The point defect C_O in HfZrO4 [Pc] (O site, 2 Hf + 2 Zr neighbours at a mean 2.19 Å, net moment 0 μB at charge +4 and 1 μB at charge +3, metastable form at charge +4) was studied in HSE06 + one-dimensional multiphonon theory (remark: it has rearranged away from the named sites; from an extrapolated curve; other routes probably dominate; such values missed their lab check badly, and real capture can be far faster), where its direct multiphonon capture cross-section at 300 K (electron capture at charge +4) equals 2.1e-19 cm², its direct multiphonon capture cross-section at 150 K (electron capture at charge +4) equals 3.9e-20 cm², its direct multiphonon capture cross-section at 450 K (electron capture at charge +4) equals 1.5e-18 cm², its direct multiphonon capture coefficient at 300 K (electron capture at charge +4) equals 1.8e-12 cm³/s and its activation energy of the capture cross-section near 300 K (electron capture at charge +4) equals 0.10 eV. A surface Al atom (bonded to 3 N, and to F of the adsorbate; 1.8 Å below the adsorbate-free surface's top heavy atom) beside intact adsorbed HF on AlN(0001), with three F for every four top Al atoms (coverage 1.00 per nm²) was studied in HSE06 ΔSCF on r2SCAN+rVV10 geometries (remark: its lab check passed, but had no case like this; the slab has an unscreened polarization field; partly dissociated, with a bond stretched by over 18%; the slab's own field lowers the top's lines by roughly 0.55 eV against the substrate's; a bond of the surface opens), where its core-level Al 2p3/2 binding-energy shift (relative to the substrate's own line) equals 0.43 eV. Within r2SCAN+rVV10//rev-vdW-DF2, the reaction SiBrN(CH3)2* → SiN(CH3)2* + Br* on Si-terminated HfSi(210) (axes b < c < a) (remark: not checked against measurements) is found to have a reaction energy (each species adsorbed separately) of -0.28 eV. A Zn atom (bonded to 4 O; to 3 O without the defect; 3.86 Å from the defect) at an O vacancy holding one H (charge -1; as H on metal; the missing O was bonded to 3 Ga; nearest metals Ga at 1.5 Å, Ga at 1.5 Å, Ga at 1.8 Å, Ga at 3.3 Å and Ga at 3.5 Å) in a-GaZnO (Ga:Zn = 5:1) was studied in LAK on r2SCAN geometries (remark: such values missed their lab check; a learned potential made the glass; metals trap two of the electrons), where its quadrupole coupling C_Q of ⁶⁷Zn equals 30.8 MHz. Within r2SCAN+rVV10, the reaction Si-O + HCl → Si-Cl + H-O of one molecule with one Si-O bond in low-density amorphous SiO2 (reaction at the bond whose TS lies lowest of those examined) (remark: barely checked against measurements; the glass is a bond-switching model; probably about 0.2 eV too low, to judge by coupled cluster on molecules; the attacked bond doesn't fully break) is found to have an activation barrier (from the molecule's lowest state beside the bond) of 0.95 eV. a V_O+2H complex in a-InGaO (In:Ga = 1:1) was studied in DFT-r2SCAN (remark: a learned potential made the glass; not checked against measurements), where its standard deviation over sites of the lowest single-hop barrier (charge 0, H moves among the metals) equals 0.45 eV and its standard deviation over sites of the lowest single-hop barrier (charge 0, from two H on metals to one H on metal and a hydroxyl) equals 0.09 eV. Within RPBE, Zr at the Σ5 (310)[001] symmetric tilt grain boundary in fcc Rh (one solute atom per 0.91 nm²) (remark: only its sign in r2SCAN was checked against measurements) is found to have a Rice-Wang change in the work of separation per solute atom (negative if embrittling) (solute left where the cleavage finds it) of 0.59 eV. the oxidation by aqueous H2O2 of the Si–Si bond in silicon modeled as a SiH2(SiH3)–SiH3 cluster (without additional explicit water molecules, one-step (concerted) oxidation, etchant at 1 M) was studied in B3LYP-D4/C-PCM (remark: this method missed its lab check), where its Gibbs energy rise at 25 °C (between the two points that set ωB97M-V's barrier) equals 166.8 kJ/mol. A surface O atom (bonded to O and 3 Al; 3.6 Å below the adsorbate-free surface's top heavy atom) beside reacted F2 (split into 2 × F (on Al)) on F-terminated amorphous Al2O3 (7.2 F nm⁻²) (coverage 0.90 × 10¹⁴ cm⁻²) was studied in HSE06 ΔSCF on r2SCAN+rVV10 geometries (remark: its lab check passed, but had no case like this; one small patch, and a learned potential made the glass; the surface is metastable, as it has a lower form; other products may be lower; less sure, as electrons probably drifted into a level that the hole pulls down), where its core-level O 1s binding energy (from the vacuum level of the adsorbate-free surface, calibrated to one measured line) equals 539.54 eV and its core-level O 1s binding-energy shift (relative to the substrate's own line) equals 1.82 eV. the gas-phase dissociation V(SiMe3)Cl3⁻ → V(SiMe3)Cl2⁻ + Cl was studied in ωB97M-V//ωB97X-D3(BJ) (remark: not checked against measurements), where its dissociation energy at 0 K equals 4.31 eV. An O atom (bonded to 3 In and 1 Ga; 2.91 Å from the defect) at an O vacancy holding one H (charge +1; as H on metal; the missing O was bonded to 2 In and 2 Ga; nearest metals Ga at 1.9 Å, In at 2.3 Å, Ga at 2.4 Å, In at 2.5 Å and Ga at 3.4 Å) in a-InGaO (In:Ga = 3:1) was studied in DFT-r2SCAN (remark: not checked against measurements; a learned potential made the glass; the structure isn't a minimum in HSE06; includes a lasting rearrangement of the glass; without the cell's charged background, about 0.2 eV higher per unit of positive charge; with the core hole its sign may differ), where its initial-state O 1s binding-energy shift (relative to its element's mean in the defect-free film) equals 0.21 eV and its initial-state O 1s binding-energy shift (relative to the same atom without the defect) equals -0.01 eV. Within r2SCAN on r2SCAN+rVV10 geometries, the reaction Zn-O + H2 → Zn-H + H-O of one molecule with one Zn-O bond in Zn2SiO4 with an amorphous structure (mean value for 3 representative bonds) (remark: the same calculation in r2SCAN+rVV10 missed its lab check on reaction energies; a learned potential made the glass; the search is unsure in glasses with a metal; reducing the cations instead may be far more favourable) is found to have a reaction energy (from the free gas and the empty glass, negative if favourable) of 1.56 eV. a shorted capacitor of polar (Pca21) Hf0.5Zr0.5O2 (001) on Ti-ended TiN(111) and under Au(111) (8 cation planes thick, ordered alloy, rock-salt TiN and fcc Au strained to fit the film, abrupt single-domain model, polarization counted from cubic fluorite, polarized toward the top interface, planes counted from the interface that the polarization points away from) was studied in r2SCAN+rVV10 (remark: not checked against measurements; an electrode reconstructed), where its mean cation Bader charge in cation plane 1 equals 2.29 e, its mean cation Bader charge in cation plane 2 equals 2.67 e, its mean cation Bader charge in cation plane 3 equals 2.67 e, its mean cation Bader charge in cation plane 4 equals 2.67 e, its mean cation Bader charge in cation plane 5 equals 2.67 e and its mean cation Bader charge in cation plane 6 equals 2.68 e. Mg on Ga's site next to P on N's site in wurtzite GaN [P63mc] (charge 0, spin 1/2, about C3v symmetry, nucleus: N with 4 Ga at 1.95 to 1.96 Å, 3.26 Å from the atom with the most spin, mean of 3 alike) was studied in DFT-HSE06, where its principal ¹⁴N hyperfine value (smallest in size) equals 2.64 MHz, its principal ¹⁴N hyperfine value (middle in size) equals 2.69 MHz, its principal ¹⁴N hyperfine value (largest in size) equals 10.2 MHz and its core-polarization part of the isotropic ¹⁴N hyperfine coupling equals -2.47 MHz. Within DFT-r2SCAN, an Al_La-H_i pair in A-type La2O3 (defect charge of +1) is found to have a Bader charge of O (one atom 3.5 Å from the defect's centre) of -1.41 e, a Bader charge of La (mean over 2 atoms 3.6 Å from the defect's centre) of 2.11 e, a Bader charge of O (mean over 2 atoms 3.7 Å from the defect's centre) of -1.36 e, a Bader charge of La (mean over 2 atoms 3.8 Å from the defect's centre) of 2.09 e, a Bader charge of La (one atom 3.9 Å from the defect's centre) of 2.11 e and a Bader charge of La (one atom 4.5 Å from the defect's centre) of 2.09 e. S diffusion along the coincidence interface of Cu(111) with C-terminated 3C-SiC(-1-1-1) (periodic interface cell with 13:9 surface cells, 13.9° between the lattices, SiC strain -1.4% × -1.4%) was studied in DFT-PBEsol (remark: the same calculation in r2SCAN missed its lab check; an idealized interface), where its segregation energy from its most stable site in bulk Cu (negative if bound) equals -0.97 eV.